First-principles data

DFT (PBEsol) predicts that elpasolite cesium sodium yttrium chloride has a calculated minimum direct band gap of 5.044 eV. GW (G0W0@PBE) gives tetragonal hafnium oxide [I41/amd] (cell parameters taken from TiO2) a calculated minimum direct band gap of 6.551 eV. In experiments on unstrained HfO2 (phase not stated), the smallest direct gap is 5.9 eV.